Calculated properties

Q: What does GLLB-SC give for chalcopyrite ZnGeP2?
A: The calculated VBM–CBM gap is 2.0 eV.
In the lab, it shows a band gap of 2.2 eV (chalcopyrite, 298 K).

Q: What does optB88-vdW give for bismuthinite (Bi2S3) [Pnma]?
A: The calculated smallest valence-to-conduction band gap at the same k-point is 1.310 eV.
Experimentally, Bi2S3 (Pnma) has a smallest direct gap of 1.7 eV (electrodeposited film).

Task: estimate the LDA result for ordered BiTe0.5S0.5 [R3m] (remark: doubtful: it includes the strain energy of another functional's geometry).
Answer: E_form -0.1 eV/atom

Task: estimate the PET-OMAD-S (machine-learned potential) result for FeCoAl2 [Fm-3m] (at 10 GPa) (remark: without LO-TO splitting).
Answer: highest-frequency Γ mode without LO–TO splitting 394 cm^-1

Q: What does CAM-B3LYP give for Rb2InBiBrCl5 [P1]?
A: The highest Γ-point phonon frequency of the simulation cell is 239.9 cm^-1 and the excess enthalpy over a mechanical mixture of R3 Rb2InBiCl6 and R3 Rb2InBiBr6 is -0.642 meV atom⁻¹.

Task: estimate the r²SCAN result for VFeIrNi [P-1] (remark: doubtful).
Answer: mean atomic volume 12 Å³ per atom

Q: What does r²SCAN give for Mo3IrRuAl3 [P3m1]?
A: The 300 K lattice-scattering resistivity in the basal plane is 40.51 micro-ohm cm, the phonon-limited resistivity along the c axis at 300 K is 104.8 micro-ohm cm, the electron-phonon coupling strength λ is 0.323 and the mean free path l_e of conduction electrons at 300 K is 5.485 nm.

Task: estimate the r²SCAN result for YSbO3 [R3m] (remark: doubtful).
Answer: directional harmonic mean hole mass ⟨1/m_h*⟩⁻¹ 1.977 m0

Task: estimate the HSE06 result for ordered Mg0.5Zn0.5Ag [P4/mmm] (remark: doubtful).
Answer: ⟨v_F⟩ 14.52 10⁵ m/s

Q: What does BEEF-vdW give for NiAu2 [I4/mmm]?
A: The mean atomic volume is 16 Å³ per atom.

Task: estimate the PET-OMat-S (machine-learned potential) result for VRuSi [I4mm].
Answer: mean atomic volume 13 Å³ per atom

Task: estimate the GGA-PBEsol result for TiIrAgAl6 [P4mm].
Answer: density of states within about 0.2 eV of the Fermi energy 0.401 states/eV per atom, VRH shear modulus G 51.65 GPa, VRH-averaged elastic modulus E 132.7 GPa, elastic stiffness constant C11 209.8 GPa, elastic stiffness constant C12 15.76 GPa and elastic stiffness constant C13 75.35 GPa